{"formula": "a-InGaZnO (In:Ga:Zn = 3:2:1)", "case": "O atom (neighbours Ga at 1.96 Å (which has 5 O), In at 2.02 Å (5 O), In at 2.09 Å (6 O)), defect-free, quenched sample 1, 1 eV broadening, energy scale calibrated to ZnO's measured peak", "xc": "r2SCAN with a full core hole", "remark": "not checked against measurements; a learned potential made the glass", "peak absorption cross section at the oxygen K edge (1st peak out of 3) [Mb]": 0.71, "O K-edge XAS peak cross-section (peak 2 of 3) [Mb]": 0.73, "absolute height of the 3rd of 3 oxygen K-edge absorption peaks [Mb]": 0.81}